Calculations on an aluminum dopant on a rhodium site in Ba3CaRh2O9 [P-3m1] (on 1 of 4 sublattice sites) with DFT-HSE06 (remark: doubtful: the cell isn't fully relaxed) yield an electronic DOS in a window of about ±0.4 eV centered on the Fermi energy of 0.079 states/eV per atom, a spin polarisation near the Fermi level of -72.93 %, a total spin magnetic moment of the cell of 8 μ_B and a highest spin magnetic moment among all atomic sites of 1.417 μ_B.
With DFT-r2SCAN, we obtain for the (1 1 0) surface of Fe3Co2 [P4/mmm] (4.0-Å-thick slab) (remark: doubtful) a spin polarisation near the Fermi level of -68.74 %.